Compound  Symmetry  Case  Method  Remark  Result
half-Heusler PtTiGe  F-43m  Ru$_\text{Ti}$, 1 out of 8  DFT (r2SCAN)  -  lattice constant a 5.956 Å; mean distance from the doped site to its 4 nearest neighbours 2.624 Å; change in volume per atom 0.450 %
Zn$_5$Ir$_6$Ge  Cmmm  -  DFT (r2SCAN)  -  lattice constant a 4.250 Å; lattice constant b 12.75 Å; lattice constant c 6.009 Å
2Ha-tantalum(IV) selenide  -  Sn$_\text{Se}$, 1 out of 16  r²SCAN+D3(BJ)  -  lattice constant a 3.416 Å; lattice constant c 12.89 Å; mean distance from the doped site to its 3 nearest neighbours 2.966 Å; change in volume per atom -2.329 %
AuCu3-type Pb$_3$U  Pm-3m  Al$_\text{Pb}$, 1 out of 24  DFT (PBEsol)  not the ground state  lattice constant a 4.720 Å; mean distance from the doped site to its 12 nearest neighbours 3.284 Å; change in volume per atom -1.122 %
PdZr$_2$Ge$_2$  P4/mbm  -  DFT (r2SCAN)  -  lattice constant a 6.643 Å; lattice constant c 4.052 Å
BiSbTe$_3$  R3m  -  r²SCAN+D3(BJ)  -  lattice constant a 4.337 Å; lattice constant c 31.14 Å
AlZn$_2$Ca$_5$  Fmmm  Hg$_\text{Zn}$, 1 out of 8  DFT (r2SCAN)  -  lattice constant a 11.14 Å; lattice constant b 11.15 Å; lattice constant c 15.45 Å; mean distance from the doped site to its nearest neighbour 2.630 Å; change in volume per atom 0.506 %
ThNa$_2$K$_2$O$_4$  C2/m  -  DFT (r2SCAN)  -  lattice constant a 12.64 Å; lattice constant b 3.724 Å; lattice constant c 8.879 Å
Pt$_5$TiP  P4/mmm  -  DFT (r2SCAN)  -  lattice constant a 3.936 Å; lattice constant c 6.880 Å; density 16.42 g/cm³; mean distance to the nearest neighbour 2.548 Å; mean distance from Ti to its 12 nearest neighbours 2.787 Å
Ga$_4$Ag$_8$LaCa$_{11}$  I4/mmm  -  DFT (r2SCAN)  -  lattice constant a 7.299 Å; lattice constant c 22.55 Å
CoIr$_2$Ru$_3$  P-3m1  -  DFT (PBEsol)  -  lattice constant a 2.659 Å; lattice constant c 12.91 Å
InNi$_2$Y  P6$_3$/mmc  -  DFT (r2SCAN)  -  lattice constant a 4.365 Å; lattice constant c 8.538 Å
Co$_2$SrO$_3$  Cmmm  -  DFT (r2SCAN)  doubtful: the cells may be in different spin or electronic states, so their differences needn't come from the stated change  lattice constant a 3.852 Å
tetragonal barium metatitanate  P4mm  Sr$_\text{Ba}$, 1 out of 8  DFT (r2SCAN)  -  lattice constant a 3.965 Å; lattice constant c 4.086 Å; mean distance from the doped site to its 12 nearest neighbours 2.803 Å; change in volume per atom -1.051 %
ZrCs$_2$Se$_3$  Cmcm  Hf$_\text{Zr}$, 1 out of 4  hybrid DFT (HSE06)  -  lattice constant a 13.37 Å; lattice constant b 9.563 Å; lattice constant c 7.170 Å; mean distance from the doped site to its 5 nearest neighbours 2.609 Å; change in volume per atom -0.139 %
SnGeTe$_2$  Pm  Al$_\text{Ge}$ (site 2 of 2), 1 out of 8  DFT (r2SCAN)  -  lattice constant a 4.541 Å; lattice constant b 4.319 Å; lattice constant c 12.50 Å; mean distance from the doped site to its 6 nearest neighbours 3.001 Å; change in volume per atom -1.174 %